r2SCAN meta-GGA predicts that Sr2LuRuO6 (P21/c) has a formation energy of -2.75 eV per atom.
r2SCAN+rVV10 predicts that CsK2CdBr5 (I4/mcm) has a formation energy of -1.69 eV per atom.
r2SCAN+U+rVV10 gives Cs2KVBr6 (Fm-3m) a formation energy of -1.67 eV per atom.
r2SCAN meta-GGA gives GaLiNa₂P₂ (No. 72) a formation energy of -0.65 eV per atom.
r2SCAN meta-GGA gives Hf3Co (Imm2) a formation energy of -0.09 eV per atom.
r2SCAN meta-GGA gives Ba₅B₄TeO₁₄ (No. 128) a formation energy of -2.75 eV per atom.
r2SCAN+U gives NpInLiCl₆ (No. 163) a formation energy of -1.85 eV per atom.
r2SCAN meta-GGA gives Ga₂Pt₂FeMnTi₂ (No. 115) a formation energy of -0.61 eV per atom.
r2SCAN meta-GGA predicts that Ga₂ZnAuSr (No. 119) has a formation energy of -0.51 eV per atom.
r2SCAN+U gives UAg₃Br₂F₆ (No. 12) a formation energy of -2.21 eV per atom.
r2SCAN+U gives Zn2Mn3O8 (P63mc) a formation energy of -1.83 eV per atom.
r2SCAN meta-GGA gives AuAg₂IrBa₈ (No. 10) a formation energy of -0.29 eV per atom.
r2SCAN meta-GGA predicts that Ga₆Ir₇Sc₄ (No. 229) has a formation energy of -0.82 eV per atom.
r2SCAN meta-GGA predicts that AuCuSrP (No. 129) has a formation energy of -0.69 eV per atom.
r2SCAN meta-GGA gives Cs2NaSnOF5 (I4mm) a formation energy of -2.75 eV per atom.
r2SCAN meta-GGA predicts that Zn₆Ti₂Sc (No. 191) has a formation energy of -0.28 eV per atom.